Task: estimate the PBE+D3(BJ) result for β-GaSe (-2.25% (0001) biaxial strain).
Answer: energy relative to the unstrained structure 9.731 meV atom⁻¹ and mean in-plane normal stress in the tension-positive convention -2.761 GPa

Q: What does BKS (force field) give for SiO2 (C2) (+3.6% shear strain between [100] and [010])?
A: The energy relative to the unstrained structure is 1.029 meV atom⁻¹ and the shear stress component is 0.536 GPa.

Q: What does rev-vdW-DF2 give for SnZnS2 (Pm) (-4.5% (010) biaxial strain, out-of-plane dimension fixed)?
A: The energy relative to the unstrained structure is 21.38 meV atom⁻¹ and the mean in-plane normal stress in the tension-positive convention is -3.240 GPa.

Task: estimate the rigid-ion Morse (force field) result for GeSiO4 (P21/c) (+1% uniaxial strain along [100]).
Answer: energy relative to the unstrained structure 1.052 meV atom⁻¹ and uniaxial stress (tension positive) 3.564 GPa